{"formula": "reaction TiCp(NH)Cl* → TiCpCl* + NH* on N/Ti-terminated TiN(100)", "xc": "harmonic transition-state theory on rev-vdW-DF2", "remark": "this method missed its lab check on barriers", "200 °C forward rate constant, log10(k/s⁻¹)": -13.0, "300 °C forward rate constant, log10(k/s⁻¹)": -8.4, "400 °C forward rate constant, log10(k/s⁻¹)": -5.3, "log10 of the reverse rate constant in s⁻¹ at 300 °C, per site at unit coverages": 7.1}
{"formula": "MoO2Br2(ads) → MoOBr2(ads) + O(ads) on the Mo(321) surface", "xc": "harmonic transition-state theory on optB88-vdW//rev-vdW-DF2", "remark": "the same calculation in rev-vdW-DF2 missed its lab check on barriers; it probably has a faster way to split; further bonds break past the saddle", "200 °C forward rate constant, log10(k/s⁻¹)": 10.6, "300 °C forward rate constant, log10(k/s⁻¹)": 11.0, "400 °C forward rate constant, log10(k/s⁻¹)": 11.3, "log10 of the reaction probability per gas-surface collision at 300 °C": 0.0}
{"formula": "CHCCHC* → 2 CHC* on Ir(211)", "xc": "harmonic transition-state theory on rev-vdW-DF2", "remark": "this method missed its lab check on barriers", "200 °C forward rate constant, log10(k/s⁻¹)": -1.0, "300 °C forward rate constant, log10(k/s⁻¹)": 1.6, "400 °C forward rate constant, log10(k/s⁻¹)": 3.4, "log10 of the reverse rate constant in s⁻¹ at 300 °C, per site at unit coverages": -7.8}
{"formula": "dissociation of CHNH* into HCN* and H* on N-terminated ε-TaN(10-11)", "xc": "harmonic transition-state theory on rev-vdW-DF2", "remark": "this method missed its lab check on barriers", "200 °C forward rate constant, log10(k/s⁻¹)": 2.3, "300 °C forward rate constant, log10(k/s⁻¹)": 4.2, "400 °C forward rate constant, log10(k/s⁻¹)": 5.5, "log10 of the reverse rate constant in s⁻¹ at 300 °C, per site at unit coverages": -0.8}
{"formula": "F loss from SiF3CH3* to give SiF2CH3* and F* on the Si-terminated (10-11) facet of hexagonal-phase MoSi2", "xc": "harmonic transition-state theory on RPBE//rev-vdW-DF2", "200 °C forward rate constant, log10(k/s⁻¹)": -3.6, "300 °C forward rate constant, log10(k/s⁻¹)": -0.9, "400 °C forward rate constant, log10(k/s⁻¹)": 0.9, "log10 of the reverse rate constant in s⁻¹ at 300 °C, per site at unit coverages": 1.8, "log10 of the reaction probability per gas-surface collision at 300 °C": -17.5}
{"formula": "the reaction C2H6* → 2 CH3* on Co/Si-terminated CoSi(100)", "xc": "harmonic transition-state theory on RPBE//rev-vdW-DF2", "remark": "the reactant is unbound in this method, so this means little", "200 °C forward rate constant, log10(k/s⁻¹)": -13.0, "300 °C forward rate constant, log10(k/s⁻¹)": -8.6, "400 °C forward rate constant, log10(k/s⁻¹)": -5.5}
{"formula": "the reaction Ti(CH3)* → Ti(CH2)* + H* on Si-terminated C49-TiSi2(021) (axes a < c < b)", "xc": "harmonic transition-state theory on RPBE//rev-vdW-DF2", "remark": "the barrier may be too low, as DFT didn't follow the whole path", "200 °C forward rate constant, log10(k/s⁻¹)": 2.5, "300 °C forward rate constant, log10(k/s⁻¹)": 4.3, "400 °C forward rate constant, log10(k/s⁻¹)": 5.5, "log10 of the reverse rate constant in s⁻¹ at 300 °C, per site at unit coverages": 7.3}
{"formula": "the reaction ring-C6* → chain-C6* on Ru/Si-terminated CsCl-type RuSi(110)", "case": "chain-C6: a chain of bare carbon atoms, ring-C6: a ring of bare carbon atoms", "xc": "harmonic transition-state theory on r²SCAN+rVV10//rev-vdW-DF2", "remark": "the same calculation in rev-vdW-DF2 missed its lab check on barriers; the surface itself rearranges", "200 °C forward rate constant, log10(k/s⁻¹)": -2.1, "300 °C forward rate constant, log10(k/s⁻¹)": 0.7, "400 °C forward rate constant, log10(k/s⁻¹)": 2.6}
{"formula": "W(OH)(ads) → WO(ads) + H(ads) on the W(110) surface", "xc": "harmonic transition-state theory on RPBE//rev-vdW-DF2", "200 °C forward rate constant, log10(k/s⁻¹)": 0.9, "300 °C forward rate constant, log10(k/s⁻¹)": 2.8, "400 °C forward rate constant, log10(k/s⁻¹)": 4.2, "log10 of the reverse rate constant in s⁻¹ at 300 °C, per site at unit coverages": 0.2}
{"formula": "the reaction CH3NH* → CH3* + NH* on Al/Co-terminated CoAl(110)", "xc": "harmonic transition-state theory on RPBE//rev-vdW-DF2", "200 °C forward rate constant, log10(k/s⁻¹)": -1.0, "300 °C forward rate constant, log10(k/s⁻¹)": 1.5, "400 °C forward rate constant, log10(k/s⁻¹)": 3.2, "log10 of the reverse rate constant in s⁻¹ at 300 °C, per site at unit coverages": -3.4}
{"formula": "Langmuir–Hinshelwood step cyclo[C(CHCH)CHCHCHCH](a) + O(a) → cyclo[C(CHC)CHCHCHCH](a) + OH(a) over Co(0001)", "xc": "harmonic transition-state theory on rev-vdW-DF2", "remark": "this method missed its lab check on barriers; close to its periodic image, so may depend on the cell's size", "log₁₀(k1/s⁻¹), forward step, per site with θ = 1 for each adsorbed reactant, T = 200 °C": 0.8, "log₁₀(k1/s⁻¹), forward step, per site with θ = 1 for each adsorbed reactant, T = 300 °C": 2.9, "log₁₀(k1/s⁻¹), forward step, per site with θ = 1 for each adsorbed reactant, T = 400 °C": 4.5, "log10 of the reverse rate constant in s⁻¹ at 300 °C, per site at unit coverages": 5.0}
{"formula": "CCHC(C)CO* → CCHCC* + CO* on Ru(10-11)", "xc": "harmonic transition-state theory on RPBE//rev-vdW-DF2", "200 °C forward rate constant, log10(k/s⁻¹)": 8.5, "300 °C forward rate constant, log10(k/s⁻¹)": 9.4, "400 °C forward rate constant, log10(k/s⁻¹)": 10.1, "log10 of the reverse rate constant in s⁻¹ at 300 °C, per site at unit coverages": 3.0}
{"formula": "the reaction AlFI* → AlF* + I* on Al-terminated Al3Ta(110)", "xc": "harmonic transition-state theory on r²SCAN+rVV10//rev-vdW-DF2", "remark": "the same calculation in rev-vdW-DF2 missed its lab check on barriers; the saddle has no imaginary mode on a rigid slab", "200 °C forward rate constant, log10(k/s⁻¹)": 6.1, "300 °C forward rate constant, log10(k/s⁻¹)": 7.4, "400 °C forward rate constant, log10(k/s⁻¹)": 8.3, "log10 of the reverse rate constant in s⁻¹ at 300 °C, per site at unit coverages": 11.6}
{"formula": "HCN(ads) → CH(ads) + N(ads) on the Cu(111) surface", "xc": "harmonic transition-state theory on RPBE//rev-vdW-DF2", "remark": "the reactant is unbound in this method, so this means little", "200 °C forward rate constant, log10(k/s⁻¹)": -16.4, "300 °C forward rate constant, log10(k/s⁻¹)": -11.7, "400 °C forward rate constant, log10(k/s⁻¹)": -8.4}
{"formula": "CH2C* → CHC* + H* on the Si-terminated tetragonal WSi2(112) surface", "xc": "harmonic transition-state theory on optB88-vdW//rev-vdW-DF2", "remark": "the same calculation in rev-vdW-DF2 missed its lab check on barriers; the surface itself rearranges", "200 °C forward rate constant, log10(k/s⁻¹)": 2.4, "300 °C forward rate constant, log10(k/s⁻¹)": 4.2, "400 °C forward rate constant, log10(k/s⁻¹)": 5.5}
{"formula": "CH3N(ads) → CH2N(ads) + H(ads) on Si-terminated IrSi(011) (axes b < a < c)", "xc": "harmonic transition-state theory on rev-vdW-DF2", "remark": "this method missed its lab check on barriers", "200 °C forward rate constant, log10(k/s⁻¹)": 9.3, "300 °C forward rate constant, log10(k/s⁻¹)": 9.9, "400 °C forward rate constant, log10(k/s⁻¹)": 10.3, "log10 of the reverse rate constant in s⁻¹ at 300 °C, per site at unit coverages": 7.2}
{"formula": "the reaction Mo(NH)Cl* → Mo(HCl)N* on Mo/N-terminated β-Mo2N(001)", "xc": "harmonic transition-state theory on RPBE//rev-vdW-DF2", "remark": "a lower path, on which other bonds change too, may exist; a much lower path may exist", "200 °C forward rate constant, log10(k/s⁻¹)": -17.3, "300 °C forward rate constant, log10(k/s⁻¹)": -11.8, "400 °C forward rate constant, log10(k/s⁻¹)": -7.9, "log10 of the reverse rate constant in s⁻¹ at 300 °C": 6.8}
{"formula": "reaction Al(CH3)3* → Al(CH3)2* + CH3* on Al-terminated RuAl(100) precovered with 1.9 tmm per nm²", "case": "1.07 nm² cell, tmm: trimethylenemethane", "xc": "harmonic transition-state theory on r²SCAN+rVV10//rev-vdW-DF2", "remark": "the same calculation in rev-vdW-DF2 missed its lab check on clean surfaces' barriers; may be too fast, as any rise to the separated fragments isn't counted", "200 °C forward rate constant, log10(k/s⁻¹)": -0.1, "300 °C forward rate constant, log10(k/s⁻¹)": 2.1, "400 °C forward rate constant, log10(k/s⁻¹)": 3.7, "log10 of the reactive sticking coefficient at 300 °C, neglecting site blocking by the layer": -2.2}
{"formula": "the reaction Al(C2H5)Cl2* → Al(C2H5)Cl* + Cl* on Al-terminated θ-CuAl2(001)", "xc": "harmonic transition-state theory on rev-vdW-DF2", "remark": "this method missed its lab check on barriers", "200 °C forward rate constant, log10(k/s⁻¹)": 10.0, "300 °C forward rate constant, log10(k/s⁻¹)": 10.5, "400 °C forward rate constant, log10(k/s⁻¹)": 10.9, "log10 of the reverse rate constant in s⁻¹ at 300 °C, per site at unit coverages": 11.1, "log10 of the reaction probability per gas-surface collision at 300 °C": 0.0}
{"formula": "the reaction cyclo[C(CH3)CH2CH2CHCH]* → MeCpH* + H* on Sc/Si-terminated ScSi(010) (axes c < a < b)", "case": "MeCpH: 1-methylcyclopentadiene", "xc": "harmonic transition-state theory on RPBE//rev-vdW-DF2", "remark": "the program warned about an electronic state; the barrier may be too low, as DFT didn't follow the whole path", "200 °C forward rate constant, log10(k/s⁻¹)": 2.8, "300 °C forward rate constant, log10(k/s⁻¹)": 4.5, "400 °C forward rate constant, log10(k/s⁻¹)": 5.7}
{"formula": "the reaction CCCC* → CCC* + C* on Al-terminated γ-TiAl(110)", "xc": "harmonic transition-state theory on RPBE//rev-vdW-DF2", "remark": "the surface itself rearranges", "200 °C forward rate constant, log10(k/s⁻¹)": 2.9, "300 °C forward rate constant, log10(k/s⁻¹)": 4.7, "400 °C forward rate constant, log10(k/s⁻¹)": 6.0, "log10 of the reverse rate constant in s⁻¹ at 300 °C, per site at unit coverages": -0.9}
{"formula": "reaction TaCp(CO)3* → TaCp(CO)2* + CO* on Si-terminated TaSi2(10-12)", "xc": "harmonic transition-state theory on rev-vdW-DF2", "remark": "this method missed its lab check on barriers; the surface itself rearranges; the barrier may be far too high, as the path may not begin at the reactant's lowest pose; an earlier saddle may be higher", "200 °C forward rate constant, log10(k/s⁻¹)": 4.1, "300 °C forward rate constant, log10(k/s⁻¹)": 5.8, "400 °C forward rate constant, log10(k/s⁻¹)": 6.9, "log10 of the reverse rate constant in s⁻¹ at 300 °C, per site at unit coverages": 0.3}
{"formula": "CH* → C* + H* on Al/Ir-terminated IrAl(110)", "xc": "harmonic transition-state theory on optB88-vdW//rev-vdW-DF2", "remark": "the same calculation in rev-vdW-DF2 missed its lab check on barriers; the surface itself rearranges", "200 °C forward rate constant, log10(k/s⁻¹)": 0.7, "300 °C forward rate constant, log10(k/s⁻¹)": 2.8, "400 °C forward rate constant, log10(k/s⁻¹)": 4.3, "log10 of the reverse rate constant in s⁻¹ at 300 °C, per site at unit coverages": 4.8}
{"formula": "BF3(ads) → BF2(ads) + F(ads) on the Rh(111) surface", "xc": "harmonic transition-state theory on optB88-vdW//rev-vdW-DF2", "remark": "the same calculation in rev-vdW-DF2 missed its lab check on barriers", "200 °C forward rate constant, log10(k/s⁻¹)": 0.7, "300 °C forward rate constant, log10(k/s⁻¹)": 2.6, "400 °C forward rate constant, log10(k/s⁻¹)": 3.9, "log10 of the reverse rate constant in s⁻¹ at 300 °C, per site at unit coverages": 11.2, "log10 of the reaction probability per gas-surface collision at 300 °C": -9.7}